Simulation summary

Within DFT (LDA), ZrNbCAs [P-3m1] (P-3m1 order with 15% unlike pairs) (remark: doubtful: it includes the strain energy of another functional's geometry) is found to have an energy relative to the P-3m1 order with 10% unlike pairs of 30.90 meV/atom.